Calculated properties

We ran HSE12+SOC on a sheet of Pb4O2SBr2 [C2/m] (1 layer) and found that its calculated E$_{g}$^dir is 2.674 eV and its reciprocal of the direction-averaged inverse hole effective mass is 0.532 m_0.
We ran HSE on the Co$_{2}$NiSi$_{5}$Ta (11$\bar{2}$0) surface [P3m1] (3.8 Å thick layer) (remark: doubtful: it includes the strain energy of another functional's geometry) and found that its surface energy is 2.02 J/m².
We ran rMS-RPBEl on CoCrLi$_{2}$O$_{4}$ [P2/m] and found that its calculated largest energy gap near the Fermi level is 1.418 eV and its calculated energy gap between occupied and unoccupied states is 1.418 eV.
We ran r²SCAN on the neutral point defect Ga$_\text{Mn}$ in Co$_{4}$Ga$_{3}$Mn [Pmmm] (32-atom cell, chemical potentials of the pure elements) (remark: doubtful) and found that its energy of formation is 0.14 eV.